Computed values

Compound & Symmetry & System & Theory & Remark & Result & observed \\
\hline
ZrFeP & Pnma & - & mBEEF & - & density of states within about 0.4 eV of the Fermi energy 0.635 states/eV per atom & - \\
Al4Hf2NbC6 & R-3m & Pb dopant on an Al site (PbAl) (4-fold site), site fraction 1/16 & r2SCAN & - & unit-cell parameter a 3.301 Å; c 49.01 Å; mean distance between the dopant and its 4 nearest neighbours 2.235 Å; ΔV_atom/V_atom 1.655 % & - \\
CaAg6Al6 & C2/m & neutral Ca-on-Ag antisite defect (CaAg) (site 1 of 3), calculated in a cell of 26 atoms & r2SCAN & - & density of states within about 0.4 eV of the Fermi energy 0.250 states/eV per atom & - \\
Rb2HfClBr5 & I4mm & Te dopant on a Br site (TeBr) (5-fold site), site fraction 1/20 & DD-PBE0 & - & total spin magnetic moment of the cell 1 μ_B; highest spin magnetic moment among all atomic sites 0.553 μ_B & - \\
TaB2 & I41/amd & (100) surface, 9.5 Å film & PBEsol & - & WF 5.1 eV & TaB2 (P6/mmm): work function = 4.09 eV (298 K) \\
hexagonal close-packed tin(10-11) surface & - & 10.2 Å thick film & PBEsol & - & specific surface energy 0.5 J m⁻² & Sn (I41/amd): mean surface energy = 0.685 J/m² (solid-vapour, at the melting point) \\
Ir3Si2 & P-3m1 & Cu dopant on an Ir site (CuIr) (11-fold site), site fraction 1/18 & r2SCAN & - & density of states within about 0.4 eV of the Fermi energy 0.218 states/eV per atom & - \\
sodium sulfite (Na2SO3) & P-3 & neutral vacancy on the S sublattice (VS), calculated in a cell of 36 atoms & optB86b-vdW & - & total spin magnetic moment of the cell 4 μ_B; highest spin magnetic moment among all atomic sites 1.030 μ_B & - \\
SrTiN2 & - & (100) film, about 10 Å thick, with Ge for the outermost Ti & HISS+SOC & - & theoretical minimum vertical band gap 2.378 eV & - \\
Cr3MnGa2 & P4mm & Al dopant on a Ga site (AlGa) (next to 6 Cr, 4 Ga and 4 Mn), site fraction 1/8 & HSE06 & - & density of states within about 0.4 eV of the Fermi energy 0.474 states/eV per atom & - \\
rhodium(III) bromide (RhBr3) & - & Te dopant on a Br site (TeBr) in a sheet, site fraction 1/24 & r2SCAN & doubtful & IP 6.4 eV & - \\
InAl2NAs2(11-20) surface & P3m1 & 9.6 Å thick film & N12-SX & - & theoretical E_gap 1.4 eV & - \\